Simulation summary

Al(CH$_{3}$)BrCl on Al-terminated D0₂₃-ZrAl$_{3}$(110) was studied in rev-vdW-DF2, where its C-H bond length within the adsorbate equals 1.10 Å and its Al-Cl bond length within the adsorbate equals 2.38 Å. An O self-interstitial neighboring Si replacing La (O$_{i}$–Si$_{La}$) in hexagonal La$_{2}$O$_{3}$ (charge 0, spin 1/2, about C1 symmetry, nucleus: O with 1 O at 2.20 Å and 5 La at 2.49 to 2.84 Å, with the most spin) was studied in r²SCAN on HSE06 geometries (remark: this charge is never the stable one; in a test radical the isotropic part was over 25% off the all-electron value), where its isotropic ¹⁷O hyperfine coupling a equals -107 MHz and its axial ¹⁷O hyperfine coupling b (A∥ = a + 2b) equals -80.1 MHz. Within r²SCAN molecular dynamics, one impact of a neutral 35 eV Ar atom on bare Si0.5Ge0.5(100), with buckled dimers (p(2×2)) (incident along the normal, aimed at a point 0.1 Å from the highest atom, which is Ge, on a line that passes 0.09 Å from Ge at the top and 1.84 Å from Ge 1.7 Å below the top, slab at 0 K, depths below the host's highest atom, negative above it) (remark: one trajectory, not a mean) is found to have a kinetic energy of the projectile (at 1 fs) of 35.00 eV, a kinetic energy of the projectile (at 6 fs) of 34.87 eV, a kinetic energy of the projectile (at 11 fs) of 34.10 eV, a kinetic energy of the projectile (at 16.2 fs) of 30.49 eV, a kinetic energy of the projectile (at 23.4 fs) of 3.76 eV and a kinetic energy of the projectile (at 43.8 fs) of 2.78 eV. a parallel bilayer of GaSe-type AlTe in AbbA BccB stacking (sites labeled bottom to top, uppercase for anions and lowercase for cations) was studied in DFT (LDA) (remark: not checked against measurements), where its calculated band gap equals 1.3 eV.